Simulation summary

compound, space group, case, method, remark, result
Ni3S4, #141, -, LDA, -, DOS within ~0.4 eV of EF 0.630 states/eV per atom
Ti2SiGe, #187, "neutral Si-site vacancy, supercell size: 36 atoms, reference: pure elements", TPSS, doubtful: it includes the strain energy of another functional's geometry, E_form 2.5 eV